Calculated properties

formula & symmetry & system & functional & remark & result \\
\hline
Ru & P63/mmc & solute Co on the (0001) surface, unreconstructed, with the A step (close-packed, with a square microfacet), on the vicinal (01-19) surface with terraces 10.5 Å wide on average, between A and B steps in turn, one Co per 8.1 Å of step, relative to Co in place of a top-layer Ru atom in the terrace's middle & RPBE on rescaled PBEsol geometries & not checked against measurements & site energy (in place of a step-edge Ru atom) -0.22 eV; site energy (in place of a top-layer Ru atom at the step's foot) 0.12 eV; site energy (attached to the step as an adatom, with the extra Ru atom at the bulk's energy) -0.08 eV; site energy (as an adatom on the terrace, with the extra Ru atom at the bulk's energy) 0.82 eV \\
Al1 N1 & F$\bar{4}$3m & Na interstitial at the (111) intrinsic stacking fault, charge +1, relative to its lowest site in the bulk on the polar fault's lower-energy side & r2SCAN (VASP) & not checked against measurements; uncertain by about 0.02 eV from the potential step across the fault & site energy (1.2 Å from the fault's middle towards the cation face, beside 6 N and 3 Al) -1.035 eV; site energy (1.4 Å from the fault's middle towards the anion face, beside 6 N and 3 Al) -0.788 eV; site energy (3.5 Å from the fault's middle towards the cation face, beside 4 Al and 6 N) 0.036 eV; site energy (3.5 Å from the fault's middle towards the anion face, beside 4 N) 0.605 eV; site energy (4.1 Å from the fault's middle towards the cation face, beside 4 N) 0.117 eV; site energy (4.1 Å from the fault's middle towards the anion face, beside 4 Al and 6 N) 0.520 eV \\